Calculated properties

crystal, symmetry, functional, result, measured
Zr₃NbN₄, #221, DFT (r2SCAN), ΔEf -1.73 eV per atom, -
Ca₄BiO₄, #139, rev-vdW-DF2, ρ 4.95 g/cm³; decomposition energy ΔEd (compound minus competing phases) 137 meV per atom; D(EF) 0.14 per eV per atom, -
Na3Ca3Mg3Sb2PTe3, P31m, DFT (r2SCAN), net magnetic moment μ 0.00 Bohr magnetons per atom, -
Rb₃ReO₅, #14, r²SCAN0, calculated smallest direct gap 5.26 eV; ρ 4.67 g/cm³, -
Hf2Co2SnBi, P-4m2, DFT (r2SCAN), ΔEf -0.32 eV per atom, -
TiP2O7, Pc, r²SCAN+rVV10, calculated energy gap 3.88 eV, -
Ga2O3, Cmc21, DFT (r2SCAN), bulk modulus B0 60 GPa, "Ga2O3 (β, C2/m): bulk modulus 202 GPa"
NaInP, #12, DFT (r2SCAN), shear modulus 17 GPa; modulus of elasticity 44 GPa, -